Within PET-MAD-S 1.6 (machine-learned potential), orthorhombic AgAlCdSc (Pmmm) is found to have a volume of 19.2 Å³ per atom.

The (100) surface of CaPt2Ga2 (P4/nmm) (8.2 Å film) was studied in DFT-HSE06 (remark: doubtful: it includes the strain energy of another functional's geometry), where its surface energy equals 1.11 J/m².

The (11-20) surface of CoPtNi5 (R3m) (3.8 Å film) was studied in PET-OMat-S (machine-learned potential), where its surface energy equals 2.22 J/m².

A neutral Nb vacancy defect (4-fold site) in triclinic Nb2S7TeW2 (P1) (supercell size: 24 atoms, reference: pure elements) was studied in r²SCAN+D3(BJ), where its formation energy equals 4.66 eV.

hexagonal TaTi2Zn6(10-10) surface (P6/mmm) (film 12.6 angstroms in thickness) was studied in DFT-r2SCAN, where its mean distance to the nearest neighbour equals 2.570 Å, its distance between the film's outermost nuclei equals 10.79 Å and its shortest distance between two atoms equals 2.418 Å.

A neutral Li interstitial in TiSn3S6Se2 (R-3m) (24-atom cell, from the pure elements) was studied in DFT-r2SCAN, where its formation energy equals -2.46 eV.

The (100) surface of Rb2PdH4 (P42/mnm) (14.5 Å film) was studied in DFT-HSE06, where its electron affinity equals 1.12 eV.

Within DFT (LDA), tetragonal Al2CoRu2(001) surface (I4/mmm) (film 21.1 angstroms in thickness) is found to have a density of states within about 0.2 eV of the Fermi level of 0.950 states/eV per atom, a spin polarisation near the Fermi level of -17.74 %, a largest spin moment on one atom of 1.735 μB, a magnetocrystalline anisotropy (positive for an easy axis) of 0.039 meV/atom, a magnetocrystalline anisotropy per area of the film (positive for an easy axis) of 1.018 mJ/m² and an orbital moment of the most magnetic element of 0.094 μB.

Within DFT-r2SCAN, the (100) surface of RbAuS2 (Cmcm) (14.2 Å film) is found to have an electron affinity of 3.81 eV.

rhombohedral AlGa4N2P3(11-20) surface (R3m) (film 7.2 angstroms in thickness) was studied in DFT (LDA), where its ionization potential equals 5.62 eV.

Within DFT-r2SCAN, orthorhombic AsLa4PSb2 (Cmmm) is found to have a density of states within about 0.4 eV of the Fermi level of 0.109 states/eV per atom and an energy of mixing from La4PAs3 and La4PSb3 in the Cmmm structure of 45.77 meV/atom.

hexagonal PdSiTi(10-10) surface (P-62m) (film 9.2 angstroms in thickness) was studied in MS-B86bl, where its work function equals 4.26 eV.

Within HSEsol, the (010) surface of TiSi3C4 (Cm) (6.3 Å film) is found to have a calculated band gap of 2.08 eV.

rhombohedral GeInTe (R-3m) was studied in MACE-MPA-0+D3(BJ) (machine-learned potential), where its formation energy equals -0.13 eV per atom.

Within DFT-r2SCAN, orthorhombic CdMgO2(010) surface (Pmmn) (film 6.7 angstroms in thickness) is found to have a surface energy of 0.80 J/m².

Within DFT-HSE06, monoclinic FeNi6Pd2 (C2/m) is found to have a net magnetic moment of 1.01 μB per atom.

Within DFT-r2SCAN, tetragonal Hf5In2Nb(100) surface (I4/mmm) (film 10.8 angstroms in thickness) is found to have a density of states within about 0.2 eV of the Fermi level of 0.937 states/eV per atom.

Within DFT-PBEsol, tetragonal CoHfPt2(100) surface (I4/mmm) (film 5.8 angstroms in thickness) is found to have a net magnetic moment of 0.34 μB per atom.

Within r²SCAN+rVV10, Sn substituting for Bi in Mg2YBiO6 (R3) (1 in 4) (remark: doubtful: it includes the strain energy of another functional's geometry) is found to have a substitution energy of -0.64 eV.

monoclinic RhRu5Ta6(100) surface (C2/m) (film 18.7 angstroms in thickness) was studied in DFT-r2SCAN, where its density of states within about 0.2 eV of the Fermi level equals 0.747 states/eV per atom.

trigonal Cu2Se2Sr(11-20) surface (P-3m1) (film 4.1 angstroms in thickness) was studied in DFT-PBEsol, where its surface energy equals 0.40 J/m².

Within r²SCAN+D4, a neutral S vacancy defect in monoclinic FNaO4SZn (C2/c) (supercell of 32 atoms) is found to have a net spin moment of the cell of 6 μB and a largest spin moment on one atom of 1.470 μB.

Within DFT-HSE06, neutral Ni on the Hf site in tetragonal Ge4HfNi2Ti (P4mm) (supercell of 32 atoms) is found to have a density of states within about 0.4 eV of the Fermi level of 0.438 states/eV per atom.

Neutral In on the Sb site in tetragonal AsIn4PSb2 (P-4m2) (supercell size: 32 atoms, reference: pure elements) was studied in SevenNet-l3i5 (machine-learned potential), where its formation energy equals 0.98 eV.